DFT results

HSE06 on r2SCAN geometries predicts that a Zn atom (neighbours O at 1.88, 1.95, 2.03 and 2.05 Å; nearest metal Zn at 2.79 Å; 4.51 Å from the defect) at an O vacancy (charge +1; the missing O was bonded to 3 Ga; nearest metals Ga at 1.7 Å, Ga at 1.7 Å, Zn at 3.1 Å, Ga at 3.3 Å and Zn at 3.3 Å) in amorphous In-Ga-Zn-O (In:Ga:Zn = 1:3:2) (remark: not checked against measurements; a learned potential made the glass; the isotropic part lacks core polarization; this form is never the stable one in HSE06) has an isotropic ⁶⁷Zn hyperfine coupling of 9.0 MHz, a principal ⁶⁷Zn hyperfine value (smallest in size) of 8.1 MHz, a principal ⁶⁷Zn hyperfine value (middle in size) of 8.3 MHz and a principal ⁶⁷Zn hyperfine value (largest in size) of 10.7 MHz.
HSE06 on r2SCAN geometries gives the metal with the most spin at an O vacancy (charge +1) in non-crystalline InGaZnO4 (remark: not checked against measurements; a learned potential made the glass; the isotropic part lacks core polarization; such forms are almost never the stable ones; some sites may ionize in a larger cell) an isotropic ⁶⁷Zn hyperfine coupling (mean over 4 sites where that is Zn) of 444 MHz, an isotropic ⁶⁷Zn hyperfine coupling (lowest of 4 sites where that is Zn) of 305 MHz, an isotropic ⁶⁷Zn hyperfine coupling (highest of 4 sites where that is Zn) of 755 MHz and a scatter (1σ) of the isotropic ⁶⁷Zn hyperfine coupling (over 4 sites where that is Zn) of 209 MHz.
HSE06 on r2SCAN geometries gives a Zn atom (neighbours O at 1.96, 1.99, 2.01 and 2.04 Å; nearest metal Zn at 2.69 Å; 4.57 Å from the defect) at an O vacancy (charge +1; the missing O was bonded to 1 Ga and 2 Zn; nearest metals Zn at 1.4 Å, Ga at 1.8 Å, Zn at 3.0 Å, Zn at 3.3 Å and Ga at 3.4 Å) in amorphous Ga-Zn-O with Ga:Zn = 1:2 (remark: not checked against measurements; a learned potential made the glass; the isotropic part lacks core polarization; this form is never the stable one in HSE06) an isotropic ⁶⁷Zn hyperfine coupling of 18.5 MHz, a principal ⁶⁷Zn hyperfine value (smallest in size) of 17.9 MHz, a principal ⁶⁷Zn hyperfine value (middle in size) of 18.0 MHz and a principal ⁶⁷Zn hyperfine value (largest in size) of 19.6 MHz.
r²SCAN predicts that a Zn atom (neighbours O at 1.88, 1.89 and 2.03 Å; nearest metal Ga at 3.02 Å; 3.93 Å from the defect) at an O vacancy (charge +1; the missing O was bonded to 3 Ga; nearest metals Ga at 1.6 Å, Ga at 1.7 Å, Ga at 2.6 Å, Ga at 3.3 Å and Ga at 3.4 Å) in amorphous Ga-Zn-O with Ga:Zn = 5:1 (remark: not checked against measurements; a learned potential made the glass; the structure isn't a minimum in HSE06; the isotropic part lacks core polarization; this form is never the stable one in HSE06) has an isotropic ⁶⁷Zn hyperfine coupling of -6.3 MHz, a principal ⁶⁷Zn hyperfine value (smallest in size) of -5.4 MHz, a principal ⁶⁷Zn hyperfine value (middle in size) of -5.9 MHz and a principal ⁶⁷Zn hyperfine value (largest in size) of -7.5 MHz.
LAK on r2SCAN geometries predicts that a Zn atom (neighbours O at 1.89, 1.96 and 1.98 Å; nearest metal In at 2.77 Å; 1.91 Å from the defect) with the most spin in its sphere at an O vacancy (charge +1; the missing O was bonded to 3 In and 1 Zn; nearest metals Zn at 1.9 Å, In at 2.1 Å, In at 2.6 Å, In at 2.6 Å and In at 3.2 Å) in amorphous In-Ga-Zn-O (In:Ga:Zn = 2:1:3) (remark: not checked against measurements; a learned potential made the glass; it may ionize in a larger cell; the isotropic part lacks core polarization; this form is never the stable one in HSE06) has an isotropic ⁶⁷Zn hyperfine coupling of 296 MHz, a principal ⁶⁷Zn hyperfine value (smallest in size) of 282 MHz, a principal ⁶⁷Zn hyperfine value (middle in size) of 286 MHz and a principal ⁶⁷Zn hyperfine value (largest in size) of 320 MHz.
HSE06 on r2SCAN geometries predicts that a Zn atom (neighbours O at 2.00, 2.02, 2.16, 2.25 and 2.25 Å; H at 1.77 Å; nearest metal Zn at 2.88 Å; 1.77 Å from the defect) at an O vacancy holding two H (charge +1; as two H on metals; the missing O was bonded to 2 In and 2 Zn; nearest metals Zn at 1.9 Å, In at 2.1 Å, In at 2.3 Å, Zn at 3.0 Å and Zn at 3.4 Å) in amorphous In-Zn oxide (In:Zn = 1:2) (remark: a learned potential made the glass; the isotropic part lacks core polarization; this form is never the stable one in HSE06) has an isotropic ⁶⁷Zn hyperfine coupling of -21.2 MHz, a principal ⁶⁷Zn hyperfine value (smallest in size) of -6.1 MHz, a principal ⁶⁷Zn hyperfine value (middle in size) of -24.8 MHz and a principal ⁶⁷Zn hyperfine value (largest in size) of -32.8 MHz.
LAK on r2SCAN geometries gives a Zn atom (neighbours O at 1.94, 1.94 and 1.96 Å; nearest metal Zn at 2.57 Å; 1.88 Å from the defect) at an O vacancy (charge +1; the missing O was bonded to 1 In, 1 Ga and 2 Zn; nearest metals Zn at 1.9 Å, Zn at 1.9 Å, Ga at 2.0 Å, In at 2.4 Å and In at 3.3 Å) in amorphous In-Ga-Zn-O (In:Ga:Zn = 2:3:1) (remark: not checked against measurements; a learned potential made the glass; the structure isn't a minimum in HSE06; the isotropic part lacks core polarization; this form is never the stable one in HSE06) an isotropic ⁶⁷Zn hyperfine coupling of 228 MHz, a principal ⁶⁷Zn hyperfine value (smallest in size) of 215 MHz, a principal ⁶⁷Zn hyperfine value (middle in size) of 219 MHz and a principal ⁶⁷Zn hyperfine value (largest in size) of 251 MHz.
HSE06 on r2SCAN geometries gives a Zn atom (neighbours O at 1.93, 1.97 and 1.98 Å; nearest metal In at 3.01 Å; 1.7 Å from the defect) at an O vacancy (charge +1; the missing O was bonded to 3 In and 1 Zn; nearest metals Zn at 1.7 Å, In at 2.1 Å, In at 2.4 Å, In at 2.7 Å and In at 3.4 Å) in amorphous In-Ga-Zn-O (In:Ga:Zn = 3:1:2) (remark: not checked against measurements; a learned potential made the glass; it may ionize in a larger cell; the isotropic part lacks core polarization; this form is never the stable one in HSE06) an isotropic ⁶⁷Zn hyperfine coupling of 85.6 MHz, a principal ⁶⁷Zn hyperfine value (smallest in size) of 79.4 MHz, a principal ⁶⁷Zn hyperfine value (middle in size) of 79.9 MHz and a principal ⁶⁷Zn hyperfine value (largest in size) of 97.5 MHz.
HSE06 on r2SCAN geometries gives a Zn atom (neighbours O at 1.90, 1.96 and 1.96 Å; H at 1.71 Å; nearest metal Zn at 2.69 Å; 1.71 Å from the defect) at interstitial H (charge 0; as H on metal; nearest metals Zn at 1.7 Å, In at 2.0 Å, Zn at 2.7 Å, In at 2.8 Å and Zn at 3.2 Å) in amorphous In-Ga-Zn-O (In:Ga:Zn = 1:1:4) (remark: a learned potential made the glass; the structure isn't a minimum in HSE06; the isotropic part lacks core polarization; this form is never the stable one in HSE06) an isotropic ⁶⁷Zn hyperfine coupling of -70.0 MHz, a principal ⁶⁷Zn hyperfine value (smallest in size) of -60.3 MHz, a principal ⁶⁷Zn hyperfine value (middle in size) of -64.4 MHz and a principal ⁶⁷Zn hyperfine value (largest in size) of -85.3 MHz.
HSE06 on r2SCAN geometries gives a Zn atom (neighbours O at 1.89, 1.94, 2.07 and 2.14 Å; nearest metal Ga at 2.76 Å; 2.69 Å from the defect) at an O vacancy holding two H (charge +1; as two H on metals; the missing O was bonded to 3 Ga and 1 Zn; nearest metals Ga at 1.8 Å, Ga at 2.0 Å, Ga at 2.4 Å, Zn at 2.5 Å and Ga at 3.5 Å) in amorphous In-Ga-Zn-O (In:Ga:Zn = 1:4:1) (remark: a learned potential made the glass; the structure isn't a minimum in HSE06; the isotropic part lacks core polarization; this form is never the stable one in HSE06) an isotropic ⁶⁷Zn hyperfine coupling of -6.0 MHz, a principal ⁶⁷Zn hyperfine value (smallest in size) of -5.8 MHz, a principal ⁶⁷Zn hyperfine value (middle in size) of -6.1 MHz and a principal ⁶⁷Zn hyperfine value (largest in size) of -6.2 MHz.
HSE06 on r2SCAN geometries gives the metal with the most spin at interstitial H (charge 0; with a neutral H atom or a hole on O) in amorphous In-Ga-Zn-O (In:Ga:Zn = 1:1:2) (remark: a learned potential made the glass; the isotropic part lacks core polarization; such forms are almost never the stable ones; some sites aren't minima in HSE06; most sites ionize in HSE06) an isotropic ⁶⁷Zn hyperfine coupling (mean over 10 sites where that is Zn) of -39.0 MHz, an isotropic ⁶⁷Zn hyperfine coupling (lowest of 10 sites where that is Zn) of -65.0 MHz, an isotropic ⁶⁷Zn hyperfine coupling (highest of 10 sites where that is Zn) of 10.0 MHz, a scatter (1σ) of the isotropic ⁶⁷Zn hyperfine coupling (over 10 sites where that is Zn) of 25 MHz, an isotropic ⁶⁷Zn hyperfine coupling (mean over the 3 sites where it's bonded to 3 O and 1 H) of -34.0 MHz and an isotropic ⁶⁷Zn hyperfine coupling (mean over the 5 sites where it's bonded to 4 O and 1 H) of -55.0 MHz.
r²SCAN predicts that a Zn atom (neighbours O at 1.88, 1.91, 2.04 and 2.12 Å; nearest metal Zn at 2.80 Å; 2.62 Å from the defect) at an O vacancy (charge +1; the missing O was bonded to 1 Ga and 2 Zn; nearest metals Ga at 1.6 Å, Zn at 1.7 Å, Zn at 2.6 Å, Ga at 3.0 Å and Zn at 3.7 Å) in amorphous In-Ga-Zn-O (In:Ga:Zn = 1:3:6) (remark: not checked against measurements; a learned potential made the glass; the isotropic part lacks core polarization; this form is never the stable one in HSE06) has an isotropic ⁶⁷Zn hyperfine coupling of -6.1 MHz, a principal ⁶⁷Zn hyperfine value (smallest in size) of -5.9 MHz, a principal ⁶⁷Zn hyperfine value (middle in size) of -6.0 MHz and a principal ⁶⁷Zn hyperfine value (largest in size) of -6.3 MHz.
r²SCAN predicts that a Zn atom (neighbours O at 1.93, 2.01, 2.03 and 2.07 Å; H at 2.02 Å; nearest metal Zn at 2.86 Å; 2.02 Å from the defect) at interstitial H (charge 0; as H on metal; nearest metals Zn at 1.7 Å, Zn at 2.0 Å, Zn at 2.0 Å, Zn at 2.7 Å and Zn at 3.1 Å) in amorphous In-Zn-O with In:Zn = 1:3 (remark: a learned potential made the glass; the structure isn't a minimum in HSE06; the isotropic part lacks core polarization; this form is never the stable one in HSE06) has an isotropic ⁶⁷Zn hyperfine coupling of -22.8 MHz, a principal ⁶⁷Zn hyperfine value (smallest in size) of -18.6 MHz, a principal ⁶⁷Zn hyperfine value (middle in size) of -23.5 MHz and a principal ⁶⁷Zn hyperfine value (largest in size) of -26.5 MHz.
HSE06 on r2SCAN geometries predicts that a Zn atom (neighbours O at 2.04, 2.10, 2.14 and 2.16 Å; H at 1.70 Å; nearest metal Zn at 2.76 Å; 1.7 Å from the defect) at an O vacancy holding one H (charge 0; as H on metal; the missing O was bonded to 2 In and 1 Zn; nearest metals In at 2.0 Å, In at 2.0 Å, Zn at 3.0 Å, Zn at 3.3 Å and In at 3.7 Å) in amorphous In-Zn-O with In:Zn = 2:1 (remark: not checked against measurements; a learned potential made the glass; it may ionize in a larger cell; the isotropic part lacks core polarization; this form is never the stable one in HSE06) has an isotropic ⁶⁷Zn hyperfine coupling of 16.8 MHz, a principal ⁶⁷Zn hyperfine value (smallest in size) of 15.6 MHz, a principal ⁶⁷Zn hyperfine value (middle in size) of 15.9 MHz and a principal ⁶⁷Zn hyperfine value (largest in size) of 19.0 MHz.
LAK on r2SCAN geometries predicts that a Zn atom (neighbours O at 1.94, 1.95, 1.98 and 2.11 Å; H at 1.90 Å; nearest metal Zn at 2.69 Å; 1.9 Å from the defect) at interstitial H (charge 0; as H on metal; nearest metals Zn at 1.7 Å, Zn at 1.9 Å, Ga at 3.1 Å, Zn at 3.4 Å and Ga at 3.6 Å) in amorphous Ga-Zn-O with Ga:Zn = 1:1 (remark: a learned potential made the glass; the structure isn't a minimum in HSE06; the isotropic part lacks core polarization; this form is never the stable one in HSE06) has an isotropic ⁶⁷Zn hyperfine coupling of -41.4 MHz, a principal ⁶⁷Zn hyperfine value (smallest in size) of -32.2 MHz, a principal ⁶⁷Zn hyperfine value (middle in size) of -37.5 MHz and a principal ⁶⁷Zn hyperfine value (largest in size) of -54.5 MHz.
HSE06 on r2SCAN geometries predicts that a Zn atom (neighbours O at 1.93, 1.95 and 1.96 Å; nearest metal Ga at 2.67 Å; 4.94 Å from the defect) at an O vacancy holding one H (charge 0; as H on metal; the missing O was bonded to 1 Ga and 2 Zn; nearest metals Zn at 1.8 Å, Zn at 2.1 Å, Zn at 2.7 Å, Zn at 2.8 Å and Ga at 2.8 Å) in amorphous Ga-Zn-O with Ga:Zn = 1:5 (remark: not checked against measurements; a learned potential made the glass; the structure isn't a minimum in HSE06; the isotropic part lacks core polarization; this form is never the stable one in HSE06) has an isotropic ⁶⁷Zn hyperfine coupling of 225 MHz, a principal ⁶⁷Zn hyperfine value (smallest in size) of 214 MHz, a principal ⁶⁷Zn hyperfine value (middle in size) of 215 MHz and a principal ⁶⁷Zn hyperfine value (largest in size) of 246 MHz.
HSE06 on r2SCAN geometries predicts that a Zn atom (neighbours O at 1.93, 1.95 and 2.04 Å; H at 1.92 Å; nearest metal Zn at 2.95 Å; 1.92 Å from the defect) at an O vacancy holding one H (charge 0; as H on metal; the missing O was bonded to 2 Ga and 1 Zn; nearest metals Zn at 1.9 Å, Ga at 2.0 Å, Ga at 2.5 Å, Ga at 2.7 Å and Ga at 3.2 Å) in amorphous Ga-Zn-O with Ga:Zn = 2:1 (remark: not checked against measurements; a learned potential made the glass; the isotropic part lacks core polarization; this form is never the stable one in HSE06) has an isotropic ⁶⁷Zn hyperfine coupling of 20.6 MHz, a principal ⁶⁷Zn hyperfine value (smallest in size) of 18.4 MHz, a principal ⁶⁷Zn hyperfine value (middle in size) of 18.9 MHz and a principal ⁶⁷Zn hyperfine value (largest in size) of 24.4 MHz.
HSE06 on r2SCAN geometries predicts that a Zn atom (neighbours O at 1.96, 1.96 and 2.01 Å; nearest metal Zn at 2.65 Å; 1.84 Å from the defect) with the most spin in its sphere at an O vacancy (charge +1; the missing O was bonded to 3 In and 1 Zn; nearest metals Zn at 1.8 Å, In at 2.1 Å, In at 2.2 Å, In at 2.8 Å and Zn at 3.0 Å) in amorphous In-Ga-Zn oxide (In:Ga:Zn = 5:1:3) (remark: not checked against measurements; a learned potential made the glass; it may ionize in a larger cell; the isotropic part lacks core polarization; this form is never the stable one in HSE06) has an isotropic ⁶⁷Zn hyperfine coupling of 249 MHz, a principal ⁶⁷Zn hyperfine value (smallest in size) of 241 MHz, a principal ⁶⁷Zn hyperfine value (middle in size) of 243 MHz and a principal ⁶⁷Zn hyperfine value (largest in size) of 264 MHz.
r²SCAN predicts that a Zn atom (neighbours O at 1.93, 1.94 and 2.11 Å; nearest metal In at 3.00 Å; 1.89 Å from the defect) at an O vacancy (charge +1; the missing O was bonded to 2 In, 1 Ga and 1 Zn; nearest metals Ga at 1.8 Å, Zn at 1.9 Å, In at 2.7 Å, In at 2.7 Å and Zn at 3.3 Å) in amorphous In-Ga-Zn-O (In:Ga:Zn = 2:1:2) (remark: not checked against measurements; a learned potential made the glass; the isotropic part lacks core polarization; this form is never the stable one in HSE06) has an isotropic ⁶⁷Zn hyperfine coupling of 217 MHz, a principal ⁶⁷Zn hyperfine value (smallest in size) of 208 MHz, a principal ⁶⁷Zn hyperfine value (middle in size) of 209 MHz and a principal ⁶⁷Zn hyperfine value (largest in size) of 232 MHz.
r²SCAN predicts that a Zn atom (neighbours O at 1.89, 1.96, 2.05 and 2.11 Å; H at 1.77 Å; nearest metal In at 3.01 Å; 1.77 Å from the defect) at an O vacancy holding two H (charge +1; as two H on metals; the missing O was bonded to 2 In and 1 Zn; nearest metals Zn at 1.8 Å, In at 2.1 Å, In at 2.2 Å, In at 3.2 Å and In at 3.4 Å) in amorphous In-Zn oxide (In:Zn = 1:1) (remark: a learned potential made the glass; the structure isn't a minimum in HSE06; the isotropic part lacks core polarization; this form is never the stable one in HSE06) has an isotropic ⁶⁷Zn hyperfine coupling of -40.8 MHz, a principal ⁶⁷Zn hyperfine value (smallest in size) of -22.2 MHz, a principal ⁶⁷Zn hyperfine value (middle in size) of -47.6 MHz and a principal ⁶⁷Zn hyperfine value (largest in size) of -52.5 MHz.
LAK on r2SCAN geometries gives a Zn atom (neighbours O at 1.90, 1.92 and 1.94 Å; nearest metal Ga at 2.69 Å; 5.12 Å from the defect) at an O vacancy holding one H (charge 0; as H on metal; the missing O was bonded to 3 In and 1 Ga; nearest metals In at 2.2 Å, Ga at 2.5 Å, In at 2.7 Å, In at 2.9 Å and Zn at 3.4 Å) in amorphous In-Ga-Zn-O (In:Ga:Zn = 5:1:6) (remark: not checked against measurements; a learned potential made the glass; it may ionize in a larger cell; the isotropic part lacks core polarization; this form is never the stable one in HSE06) an isotropic ⁶⁷Zn hyperfine coupling of 136 MHz, a principal ⁶⁷Zn hyperfine value (smallest in size) of 123 MHz, a principal ⁶⁷Zn hyperfine value (middle in size) of 126 MHz and a principal ⁶⁷Zn hyperfine value (largest in size) of 159 MHz.